| Crystal | Case | Theory | Remark | Eth (thermochemical, 0 K) [eV] |
|---|---|---|---|---|
| fragmentation of an isolated GeF(OH)2 molecule into GeF(OH)⁻ and OH upon electron attachment | - | ωB97M-V//ωB97X-D3(BJ) | not checked against measurements | 1.53 |
| the gas-phase dissociative electron attachment e⁻ + MoCl2(OMe) → MoCl(OMe) + Cl⁻ | - | B2GP-PLYP-D3(BJ)//ωB97X-D3(BJ) | not checked against measurements | 0.75 |
| dissociative (e,2e) reaction of gas-phase ZrHF2 leading to neutral ZrF2 and the H⁺ ion | - | CCSD(T)//ωB97X-D3(BJ) | not checked against measurements; a ground state's spin is unsure | 16.85 |
| electron-impact ion-pair formation from gas-phase SeOF2 giving SeOF⁺ and F⁻ | - | CCSD(T)//ωB97X-D3(BJ) | not checked against measurements | 10.16 |
| gas-phase dissociative electron attachment e⁻ + MoMeF → MoMe + F⁻ | - | PBE0-D3(BJ)//ωB97X-D3(BJ) | not checked against measurements | 1.81 |
| dissociative electron ionisation of isolated SiH2(OH2) (products: SiH2, H2O⁺, 2 e⁻) | - | ωB97M-V//ωB97X-D3(BJ) | not checked against measurements | 13.06 |
| gas-phase dissociative ionization e⁻ + 2-C4F8 → CF3CFCCF3⁺ (rearranged) + F + 2 e⁻ | parent molecule: (E)-octafluoro-2-butene | ωB97M-V//ωB97X-D3(BJ) | - | 13.21 |
| the gas-phase dissociative electron attachment e⁻ + TiCpCl → TiCl + Cp⁻ | - | r2SCAN-D4//ωB97X-D3(BJ) | not checked against measurements | 2.75 |
| the gas-phase ion-pair formation e⁻ + SiF(OH)2 → Si(OH)2⁺ + F⁻ + e⁻ | - | CCSD(T)//ωB97X-D3(BJ) | not checked against measurements | 10.34 |
| gas-phase EI fragmentation ZrS2 + e⁻ → [ZrS]⁺ + S + 2e⁻ | - | r2SCAN-D4//ωB97X-D3(BJ) | not checked against measurements | 12.11 |
| gas-phase dissociative ionization e⁻ + InCl3(PMe3) → InCl2(PMe3)⁺ + Cl + 2 e⁻ | - | ωB97M-V//ωB97X-D3(BJ) | not checked against measurements | 10.39 |
| dissociative (e,2e) reaction of gas-phase IrClBr leading to neutral IrCl and the Br⁺ ion | - | B2GP-PLYP-D3(BJ)//ωB97X-D3(BJ) | not checked against measurements; includes a large, rough spin-orbit shift | 15.09 |
| gas-phase dissociative ionization e⁻ + SiF3(SMe) → SiF2(SMe)⁺ + F + 2 e⁻ | - | ωB97M-V//ωB97X-D3(BJ) | not checked against measurements | 14.31 |
| gas-phase dissociative electron attachment e⁻ + AsH2(tBu) → AsH(tBu)⁻ + H | - | ωB97M-V//ωB97X-D3(BJ) | not checked against measurements | 2.01 |
| fragmentation of an isolated PtBr(CO) molecule into PtBr⁻ and CO upon electron attachment | - | ωB97M-V//ωB97X-D3(BJ) | not checked against measurements; includes a large, rough spin-orbit shift | 0.34 |
| gas-phase dissociative ionization e⁻ + AuMe2 → AuMe⁺ + CH3 + 2 e⁻ | - | CCSD(T)//ωB97X-D3(BJ) | not checked against measurements | 10.46 |
| gas-phase ion-pair formation e⁻ + Si(iPr)F2 → SiF2⁻ + iPr⁺ + e⁻ | - | B2GP-PLYP-D3(BJ)//ωB97X-D3(BJ) | not checked against measurements | 8.56 |
| the gas-phase dissociative electron attachment e⁻ + SiFI3 → SiFI2 + I⁻ | - | r2SCAN-D4//ωB97X-D3(BJ) | not checked against measurements | -0.13 |
| fragmentation of an isolated InH3(PH3) molecule into InH3⁻ and PH3 upon electron attachment | - | r2SCAN-D4//ωB97X-D3(BJ) | not checked against measurements | -0.23 |
| dissociative (e,2e) reaction of gas-phase CH2FCF3 leading to neutral CH2FCF2 and the F⁺ ion | parent molecule: 1,1,1,2-tetrafluoroethane | B2GP-PLYP-D3(BJ)//ωB97X-D3(BJ) | this method's mean absolute error is over its lab check's limit | 22.63 |
| the gas-phase dissociative electron attachment e⁻ + Mo(EtCp)(NO) → Mo(NO) + EtCp⁻ | - | ωB97M-V//ωB97X-D3(BJ) | not checked against measurements; a ground state's spin is unsure; spin-contaminated | 1.98 |
| gas-phase dissociative electron attachment e⁻ + In(CH2tBu)Cl2 → In(CH2tBu)Cl⁻ + Cl | - | B2GP-PLYP-D3(BJ)//ωB97X-D3(BJ) | not checked against measurements | 1.81 |
| dissociative ionization of gaseous LaO(OH) to LaO⁺ + OH + 2e⁻ by electron impact | - | r2SCAN-D4//ωB97X-D3(BJ) | not checked against measurements | 9.93 |
| gas-phase dissociative ionization e⁻ + ZrCpF3 → ZrCpF2 + F⁺ + 2 e⁻ | - | r2SCAN-D4//ωB97X-D3(BJ) | not checked against measurements | 23.98 |
| gas-phase ion-pair formation e⁻ + Ir(OMe)2 → Ir(OMe)⁻ + OCH3⁺ (rearranged) + e⁻ | - | ωB97M-V//ωB97X-D3(BJ) | not checked against measurements; a ground state's spin is unsure | 9.35 |
| the gas-phase dissociative electron attachment e⁻ + GaCl2(PH3) → GaCl(PH3)⁻ + Cl | - | r2SCAN-D4//ωB97X-D3(BJ) | not checked against measurements | 2.26 |
| gas-phase dissociative ionization e⁻ + Hf(tBu)(OMe)3 → Hf(tBu)(OMe)2⁺ + OCH3 + 2 e⁻ | - | ωB97M-V//ωB97X-D3(BJ) | not checked against measurements | 10.82 |
| dissociative (e,2e) reaction of gas-phase SiHClI leading to neutral SiClI and the H⁺ ion | - | r2SCAN-D4//ωB97X-D3(BJ) | not checked against measurements | 15.85 |
| the gas-phase dissociative ionization e⁻ + Mg(OMe) → Mg⁺ + OCH3 + 2 e⁻ | - | PBE0-D3(BJ)//ωB97X-D3(BJ) | not checked against measurements | 9.95 |
| dissociative ionization of gaseous BF3(OH2) to BF3⁺ + H2O + 2e⁻ by electron impact | - | ωB97M-V//ωB97X-D3(BJ) | not checked against measurements; unsure, as CCSD(T) disagrees | 15.54 |
| gas-phase dissociative ionization e⁻ + IrCp(CO)(py) → IrCp(CO) + pyridine⁺ + 2 e⁻ | py: pyridine | PBE0-D3(BJ)//ωB97X-D3(BJ) | not checked against measurements; a ground state's spin is unsure | 10.80 |
| gas-phase dissociative electron attachment e⁻ + CrO2Me2 → Cr(O)Me2⁻ + O | - | PBE0-D3(BJ)//ωB97X-D3(BJ) | not checked against measurements; the double hybrid and the other functionals disagree | 3.10 |